Simulation summary

1. TiPu₂Tl₃Se₆ [C2/m]: r2SCAN+rVV10 net magnetic moment μ 0.0 Bohr magnetons per atom
2. Na2Np2O7 [P21/c]: DFT-r2SCAN net magnetic moment μ 0.0 Bohr magnetons per atom
3. langbeinite-type K₂Mn₂S₃O₁₂: r2SCAN+U net magnetic moment μ 0.0 Bohr magnetons per atom
4. inverse trirutile Mn₂TeO₆ [P4₂/mnm]: r2SCAN+U net magnetic moment μ 0.0 Bohr magnetons per atom